Calculated properties

HSE06 gives TiIrPtAu (space group Pmmm) (with the lattice vectors of TiIrPtNi) (remark: without LO-TO splitting) a highest Γ-point phonon frequency of 272 cm⁻¹.

BEEF-vdW predicts that CuSc3As2Te2 (space group P-4m2) has a min. optical phonon freq. at Γ (imag. as negative) of 30.72 cm⁻¹.

HSE06 predicts that La2AlPtGe2 (space group Pc) has a computed bandgap of 0.0 eV.

rVV10 predicts that ordered Sn0.5Ge0.5Se0.75Te0.25 (space group Pm) has an E_form of -0.3 eV per atom.

LDA gives RbCa2Cl5 (space group Immm) (at 3 GPa) a computed E_g (direct) of 4.518 eV.

PBEsol gives ordered Cd0.6Zn0.4S0.2Se0.8 (space group R3m) (remark: doubtful) a static dielectric constant κ of 11.

PET-OMAD-S (machine-learned potential) predicts that V2Ga (space group I4/mmm) has an elastic stiffness coefficient c44 of 80.95 GPa, a Poisson's ratio (Voigt–Reuss–Hill average) of 0.322, a polycrystalline longitudinal elastic wave velocity v_l of 5.873 km s⁻¹, a v_t (polycrystal) of 3.010 km s⁻¹ and a Debye temperature (elastic) of 421.5 K.

SCAN+rVV10 predicts that ordered MgS0.4Te0.6 (space group I-4m2) has an electron effective mass m* of 0.23 mₑ.

LAK gives HgSb2 (space group I4_122) a DOS near E_F (about ±0.2 eV) of 0.229 states/eV per atom.

PET-OMat-S (machine-learned potential) predicts that Fe3Ni3Ga2 (space group Fmmm) (remark: doubtful: it relaxed to a cell whose proportions differ from the given one's by over 8%) has a v_t (polycrystal) of 2.527 km s⁻¹ and a Debye temperature (elastic) of 369.8 K.

HSE06 gives LiYSeTe (space group R3m) (remark: doubtful: it includes the strain energy of another functional's geometry) an E_form of -1.7 eV per atom.

PBEsol gives Ba2H2BrCl3 (space group Pm) a static dielectric constant κ of 9.

r2SCAN gives Ti3NbSi2 (space group Cmmm) a calculated density of 5.238 g cm⁻³, an average nearest-neighbor distance of 2.681 Å, a lattice constant a of 4.076 Å, a lattice constant b of 12.83 Å, a lattice constant c of 3.547 Å and a mean bond length between the Nb site and its 12 nearest neighbours of 2.800 Å.

PBEsol gives ordered Mg0.5Cd0.5S (space group R3m) (at 6 GPa) a min. optical phonon freq. at Γ (imag. as negative) of 41.41 cm⁻¹, a directionally averaged lattice thermal conductivity κ_L at room temperature of 4.717 W/m·K, a lattice contribution to the thermal conductivity normal to the c axis at room temperature of 5.272 W/m·K, a c-axis component of the lattice thermal conductivity tensor at room temperature of 3.607 W/m·K and a mean κ_lat of the monoisotopic crystal at room temperature of 4.772 W/m·K.

optB88-vdW predicts that InAuNiSn (space group P3m1) (+1.5% biaxial strain in the (11-20) plane) has an atomic volume of 20 Å³ per atom.

PBEsol gives Ca2Rh2Hg (space group Immm) an E_form of -0.4 eV per atom.